Computed values

PbLa4Ti4O15 (space group P-3c1) by PBEsol (remark: without LO-TO splitting) => top zone-centre optical mode 761 1/cm
Au2AgNa3Se3 (space group C2/m, No. 12) by r2SCANh (remark: without LO-TO splitting) => top zone-centre optical mode 242 1/cm
ScCr2Nb3O12 (space group P2/c) by PBEsol+U (remark: without LO-TO splitting) => top zone-centre optical mode 824 1/cm
ZnTiO3 (space group P21/c) by r2SCANh (remark: without LO-TO splitting) => top zone-centre optical mode 746 1/cm
BeLa2O4 (space group Pnma, No. 62) by r²SCAN (remark: without LO-TO splitting) => top zone-centre optical mode 1034 1/cm
SnZn2S4 (space group I-4, No. 82) by r2SCANh (remark: without LO-TO splitting) => top zone-centre optical mode 365 1/cm
Ti4ThHgAg2O12 (space group Immm, No. 71) by r2SCANh (remark: without LO-TO splitting) => top zone-centre optical mode 792 1/cm
WO5Se (space group P2_1/c, No. 14) by r2SCAN+D4 (remark: without LO-TO splitting) => top zone-centre optical mode 1039 1/cm